Formula  Space group  Method  Result
CoP  Pnma, #62  r2SCAN meta-GGA  shear modulus 119 GPa; Young's modulus 297 GPa
Ca₃Sc₈In₃S₁₆  R-3m, #166  r²SCAN+rVV10  density 3.33 g/cm³; energy above competing phases 49 meV/atom; cohesive energy 5.23 eV/atom; states at Fermi level 0.20 per eV per atom